Computed values

LDA run on Si5C in Cmc21, neutral interstitial F atom (F_i), in the carbon-rich limit, using a cell of 60 atoms (remark: doubtful: it includes the strain energy of another functional's geometry) finished: formation energy = -3.54 eV
GGA-PBEsol run on Fe7Rh in Im-3m finished: lattice constant a = 5.699 Å